Calculated properties

1. Ca3Co2O6 (C2/c), (11-1) surface, ending in 2 Ca over 2 O, from the bulk band edges: DFT-HSE06 ionization potential 4.23 eV
2. Ba3 Ge1 O5 (001) (P4/ncc, no. 130), terminated by half a layer of Ba over O, from the bulk band edges: DFT-r2SCAN ionization potential 1.89 eV
3. Ge3TeSe2 (P3m1), (11-20) surface, ending in Ge3TeSe2 over Ge3TeSe2, from the bulk band edges: r2SCAN+rVV10 ionization potential 4.70 eV
4. KAsF6 (R-3m), (10-11) surface, ending in half a plane of K over 2 F, from the bulk band edges: DFT-HSE06 ionization potential 9.30 eV
5. Hf2 Ni1 Ru1 Sb2 (101) (I-42d, no. 122), terminated by Ni over HfSb and Ni, from the bulk band edges: DFT-HSE06 ionization potential 3.99 eV
6. alpha-Mg2P2O7 (P21/c), (110) surface, ending in O over 3 O, from the bulk band edges: DFT-r2SCAN ionization potential 7.48 eV
7. Sr2P4O12·6H2O (100) (P-1, no. 2), terminated by OH2 (out of PO3H2) over Sr, O, 2 O, PO2 (out of PO3H2) and H, from the bulk band edges: DFT-r2SCAN ionization potential 7.24 eV
8. BaSi2O5 (C2/c), (100) surface, ending in half a plane of O over half a plane of SiO, half a plane of SiO, half a plane of O and O, from the bulk band edges: DFT-r2SCAN ionization potential 7.72 eV
9. MnNbF6 (P-1), (011) surface, ending in half a plane of F over 2 F and MnNb, from the bulk band edges: DFT-HSE06 ionization potential 6.28 eV
10. Ba2La3Si3O12F (P63/m), (10-11) surface, ending in half a plane of O over half a plane of La, O, half a plane of O and Si, from the bulk band edges: DFT-HSE06 ionization potential 6.40 eV
11. chalcopyrite CaGeN2 (110), terminated by N over CaGe, from the bulk band edges: DFT-HSE06 ionization potential 4.96 eV
12. AgP15 (P-1), (001) surface, ending in P over 2 P, 2 P, P and P, from the bulk band edges: DFT-HSE06 ionization potential 5.51 eV